First-principles data

When Bi1 Mg1 Zr1 in #129 is calculated with r²SCAN, the dNN(Mg–Bi) is 2.98 angstrom and the minimum Zr–Zr interatomic distance is 3.12 angstrom.

When Pd1 Pt3 Si4 in #6 is calculated with r²SCAN, the dNN(Pt–Si) is 2.41 angstrom and the dNN(Pd–Si) is 2.42 angstrom.

When Np3 Rb4 S8 Sc1 in #166 is calculated with r2SCAN+rVV10, the dNN(Sc–S) is 2.67 angstrom, the dNN(Np–S) is 2.80 angstrom and the dNN(Rb–S) is 3.29 angstrom.

We ran r2SCAN+U on Cu2 Fe1 O24 P6 V3 in #1 and found that its dNN(P–O) is 1.50 angstrom, its dNN(V–O) is 1.84 angstrom, its dNN(Fe–O) is 1.92 angstrom and its dNN(Cu–O) is 2.08 angstrom.

We ran r2SCAN+rVV10 on Ca5 Se8 Y3 in #166 and found that its dNN(Y–Se) is 2.89 angstrom and its dNN(Ca–Se) is 2.91 angstrom.

We ran r²SCAN on Co1 Ga1 V1 in #194 and found that its dNN(Co–Ga) is 2.39 angstrom and its minimum V–V interatomic distance is 2.46 angstrom.

We ran r2SCAN+U+rVV10 on Br1 F1 Mn1 in #11 and found that its dNN(Mn–F) is 2.11 angstrom and its dNN(Mn–Br) is 2.63 angstrom.

We ran r2SCAN+U on Li6CuF8 in I4/mmm and found that its dNN(Cu–F) is 1.88 angstrom and its dNN(Li–F) is 1.99 angstrom.